Computed values

Within rigid-ion Morse (force field), Ba2ZrTiO6 (space group P4/mmm) (-3% biaxial strain in the (001) plane) is found to have a mean atomic volume of 13 Å³/atom.

Within GGA-PBE, MnFe<sub>2</sub>Co<sub>8</sub>Ni (space group #35) is found to have a maximum first-shell Mn–neighbour separation r<sub>max</sub> of 2.574 Å.